DFT results

Within DFT-r2SCAN, LaNi4In (space group F-43m, #216) is found to have an unscreened Drude plasma energy of 2.21 eV, a lowest volume plasmon energy E_p of 13.31 eV, a plasmonic quality factor −ε_1/ε_2 at 633 nm of 0.18, a solar absorptance at zero transmittance of 41 %, a daylight transmittance of a 10 nm film of 28 % and an avg. Im ε_inter for λ from 800 to 2500 nm of 54. TbFe2Ge2 (space group I4/mmm, #139) was studied in DFT-r2SCAN, where its T_C without 4f moments equals 1080 K, its molecular-field ordering temperature without the contribution of the 4f moments equals 1660 K, its θ_CW without 4f moments equals 1660 K and its bandwidth of the spin-wave dispersion equals 667 meV. Within DFT-r2SCAN, ScHf4P5 (space group R-3m) is found to have a bulk elastic modulus of 140 GPa. natrochalcite-type NaNi2H3S2O10 was studied in r²SCAN+U shifted to the HSE06 gap, where its n at 589 nm along the indicatrix axis 28° from the crystallographic c axis equals 1.66, its refractive index n_b at 589 nm equals 1.67 and its real part of the refractive index at 589 nm with the electric field 53° off the a axis equals 1.70. NaGeNbO5 (space group P21/c, #14) was studied in DFT-r2SCAN, where its EFG tensor eigenvalue V_zz for Na equals 1.23 ×10²¹ V/m², its Na quadrupolar asymmetry parameter η_Q equals 0.29, its absolute value of eQV_zz/h at the sodium nucleus equals 3.10 MHz, its Na NQR frequency ν_NQR (highest line) equals 1.57 MHz, its EFG tensor eigenvalue V_zz for Ge equals 2.04 ×10²¹ V/m² and its Ge quadrupolar asymmetry parameter η_Q equals 0.99. Within DFT-r2SCAN, HfZr2NiCu2Al3 (space group Amm2, #38) is found to have an EFG tensor eigenvalue V_zz for Cu of -3.81 ×10²¹ V/m², a Cu quadrupolar asymmetry parameter η_Q of 0.19, an absolute value of eQV_zz/h at the copper nucleus of 20.3 MHz and a Cu NQR frequency ν_NQR (highest line) of 10.2 MHz. Pd2Cu2Au (space group C2/m, #12) was studied in DFT-r2SCAN, where its bulk elastic modulus equals 168 GPa. Within DFT-r2SCAN, Sc2Co2Ga3 (space group C2/m) is found to have a number of electrons in occupied 3d states per Sc atom of 1.8, an E_F-referenced center of mass of the occupied Sc 3d partial DOS of -1.98 eV, a number of electrons in occupied 3d states per Co atom of 8.0, an E_F-referenced center of mass of the occupied Co 3d partial DOS of -1.59 eV, a number of electrons in occupied 4s states per Ga atom of 1.1 and an E_F-referenced center of mass of the occupied Ga 4s partial DOS of -6.94 eV. Within DFT-r2SCAN, Sc2Ni (space group Fd-3m, #227) is found to have a shear modulus G of 31.1 GPa, an elastic modulus (E) of 83.7 GPa, a Poisson coefficient of 0.35, a volumetric mass density of 4.50 g/cm³, a hydrostatic bulk modulus of 90.4 GPa and a universal anisotropic index of 0.18. YAg2InO4 (space group P-3m1, #164) was studied in DFT-r2SCAN, where its hole effective mass m_h* in the (001) plane equals 1.4 m0 and its hole effective mass along c equals 2.8 m0. Sr2PtSi3 (space group P6/mmm, #191) was studied in DFT-r2SCAN, where its color coordinate L* equals 67, its a* value equals -6, its CIELAB b* (+ yellow, − blue) equals 0.00 and its CIELAB chroma C* equals 6. PtCrRhO6 (space group P-31c) was studied in DFT-r2SCAN, where its number of electrons in occupied 2p states per O atom equals 4.8 and its E_F-referenced center of mass of the occupied O 2p partial DOS equals -4.45 eV. VFeNiRh (space group Pmmm, #47) was studied in DFT-r2SCAN, where its worst-axis resistivity scaling figure of merit ρ_0 × λ equals 14.9 ×10⁻¹⁶ Ω m² and its transport spin polarization P_t equals -51 %. Within DFT-r2SCAN, Tb6Ni2Ga (space group Immm) is found to have a mean net atomic charge of Tb from Bader analysis of 0.92 e, a mean net atomic charge of Ni from Bader analysis of -1.75 e and a mean net atomic charge of Ga from Bader analysis of -2.02 e. YCu2Al4 (space group Pnma, #62) was studied in DFT-r2SCAN, where its real relative permittivity (n² − k²) at 633 nm equals 7.1 and its imaginary part of the relative permittivity at 633 nm equals 27. C10H10Cl4N6Zn (space group Cmc21, #36) was studied in r²SCAN+rVV10 shifted to the HSE06 gap, where its direct absorption edge (α = 1 μm⁻¹) equals 4.32 eV, its calculated absorption onset relative to the band gap equals 0.03 eV, its direct absorption edge (α = 10 μm⁻¹) equals 4.77 eV, its direct-transition absorption coefficient α(589 nm) equals 0.00 per μm and its maximum theoretical PV efficiency for a 0.5-micrometer-thick absorber (direct absorption only) equals 0.0 %. Within DFT-r2SCAN, rock-salt ScS (space group Fm-3m) is found to have a mean net atomic charge of Sc from Bader analysis of 1.63 e and a mean net atomic charge of S from Bader analysis of -1.63 e. Co5Zn2AlB2 (space group P4/mbm, #127) was studied in DFT-r2SCAN, where its atomic volume equals 10.1 Å^3/atom. Sr2Ag4Sn3Ge (space group P-4m2, #115) was studied in DFT-r2SCAN, where its Im ε_inter at ħω = 3 eV equals 10 and its Im ε_inter at ħω = 5 eV equals 5.3. Pd2Ag3Au2 (space group C2/m, #12) was studied in DFT-r2SCAN, where its worst-axis resistivity scaling figure of merit ρ_0 × λ equals 15.4 ×10⁻¹⁶ Ω m². Ni5SbAs (space group P4/mmm, #123) was studied in DFT-r2SCAN, where its density of states at the Fermi energy equals 0.77 per eV per atom. Fe3Pt (space group Pmmm) was studied in DFT-r2SCAN, where its Pt spin moment magnitude (with SOC) equals 0.46 Bohr magnetons and its total spin magnetic moment with spin-orbit coupling equals 9.23 μB per formula unit. Within DFT-r2SCAN, AcRh2Sn (space group R-3m, #166) is found to have a color coordinate L* of 78, an a* value of -2, a CIELAB b* (+ yellow, − blue) of 2 and a CIELAB chroma C* of 3. Within DFT-r2SCAN, HfMnGe (space group I4/mmm) is found to have a color coordinate L* of 72, an a* value of 4, a CIELAB b* (+ yellow, − blue) of 0.00 and a CIELAB chroma C* of 4.